First-principles data

Calculations on an In atom (neighbours O at 2.02, 2.11, 2.11 and 2.19 Å; nearest metal Ga at 3.12 Å; 1.82 Å from the defect) at an O vacancy with one H 4.1 Å away (charge 0; as H on metal; the missing O was bonded to 2 In and 1 Zn; the metals nearest to the vacant site are In at 1.8 Å, In at 1.9 Å, Zn at 2.2 Å, Zn at 2.5 Å and In at 3.5 Å) in low-density amorphous structure of InGaZnO4 at 5.24 grams per cubic centimetre with r²SCAN (remark: not checked against measurements; a learned potential made the glass; this method's Ga and In couplings were 30 to 70% too small in two measured radicals; the isotropic part lacks core polarization; this form is never the stable one in HSE06) yield an a_iso(¹¹⁵In) of 597 MHz, a principal value of A(¹¹⁵In) with the smallest magnitude of 552 MHz, a ¹¹⁵In HFCC (intermediate-magnitude principal component) of 558 MHz and a ¹¹⁵In hyperfine coupling tensor principal component (largest in magnitude) of 681 MHz. Calculations on an In atom (neighbours O at 2.04, 2.06, 2.20, 2.25, 2.43 and 2.45 Å; nearest metal Zn at 2.94 Å; 5.48 Å from the defect) at an O vacancy with one H 4.0 Å away (charge 0; as H on metal; the missing O was bonded to 3 In and 1 Ga; the metals nearest to the vacant site are In at 1.8 Å, In at 1.9 Å, In at 2.5 Å, In at 3.3 Å and In at 3.4 Å) in non-crystalline In–Ga–Zn oxide with [In]:[Ga]:[Zn] = 4:1:1 with HSE06 on r2SCAN geometries (remark: not checked against measurements; a learned potential made the glass; it may ionize in a larger cell; this method's Ga and In couplings were 30 to 70% too small in two measured radicals; the isotropic part lacks core polarization; this form is never the stable one in HSE06) yield an a_iso(¹¹⁵In) of 46.9 MHz, a principal value of A(¹¹⁵In) with the smallest magnitude of 45.1 MHz, a ¹¹⁵In HFCC (intermediate-magnitude principal component) of 45.4 MHz and a ¹¹⁵In hyperfine coupling tensor principal component (largest in magnitude) of 50.1 MHz. Calculations on an In atom (neighbours O at 2.10, 2.12, 2.13, 2.14 and 2.37 Å; nearest metal In at 3.11 Å; 2.0 Å from the defect) with the most spin in its sphere at an O vacancy with one H 3.6 Å away (charge 0; as H on metal; the missing O was bonded to 4 In; the metals nearest to the vacant site are In at 2.0 Å, In at 2.2 Å, In at 2.4 Å, In at 2.5 Å and In at 3.5 Å) in indium zinc oxide (amorphous, 5 In per 1 Zn) with r²SCAN (remark: not checked against measurements; a learned potential made the glass; it may ionize in a larger cell; this method's Ga and In couplings were 30 to 70% too small in two measured radicals; the isotropic part lacks core polarization; this form is never the stable one in HSE06) yield an a_iso(¹¹⁵In) of 1382 MHz, a principal value of A(¹¹⁵In) with the smallest magnitude of 1336 MHz, a ¹¹⁵In HFCC (intermediate-magnitude principal component) of 1339 MHz and a ¹¹⁵In hyperfine coupling tensor principal component (largest in magnitude) of 1472 MHz. Calculations on an In atom (neighbours O at 2.05, 2.12, 2.18 and 2.19 Å; H at 1.72 Å; nearest metal In at 3.02 Å; 1.72 Å from the defect) at an O vacancy with one H 2.4 Å away (charge 0; as H on metal; the missing O was bonded to 3 In and 1 Ga; the metals nearest to the vacant site are Ga at 1.6 Å, In at 2.3 Å, In at 2.5 Å, In at 3.6 Å and Ga at 3.8 Å) in amorphous In-Ga-Zn oxide (In:Ga:Zn = 3:1:1) with HSE06 on r2SCAN geometries (remark: not checked against measurements; a learned potential made the glass; it may ionize in a larger cell; this method's Ga and In couplings were 30 to 70% too small in two measured radicals; the isotropic part lacks core polarization; this form is never the stable one in HSE06) yield an a_iso(¹¹⁵In) of -122 MHz, a principal value of A(¹¹⁵In) with the smallest magnitude of -107 MHz, a ¹¹⁵In HFCC (intermediate-magnitude principal component) of -126 MHz and a ¹¹⁵In hyperfine coupling tensor principal component (largest in magnitude) of -132 MHz. Calculations on an In atom (neighbours O at 2.05, 2.09, 2.12, 2.19 and 2.34 Å; nearest metal Ga at 2.95 Å; 2.66 Å from the defect) at an O vacancy (charge +1; the missing O was bonded to 2 In, 1 Ga and 1 Zn; nearest metals Ga at 2.2 Å, Zn at 2.2 Å, In at 2.4 Å, In at 2.7 Å and In at 3.2 Å) in non-crystalline In–Ga–Zn oxide with [In]:[Ga]:[Zn] = 2:1:1 with HSE06 on r2SCAN geometries (remark: not checked against measurements; a learned potential made the glass; this method's Ga and In couplings were 30 to 70% too small in two measured radicals; the isotropic part lacks core polarization; this form is never the stable one in HSE06) yield an a_iso(¹¹⁵In) of 315 MHz, a principal value of A(¹¹⁵In) with the smallest magnitude of 298 MHz, a ¹¹⁵In HFCC (intermediate-magnitude principal component) of 301 MHz and a ¹¹⁵In hyperfine coupling tensor principal component (largest in magnitude) of 347 MHz.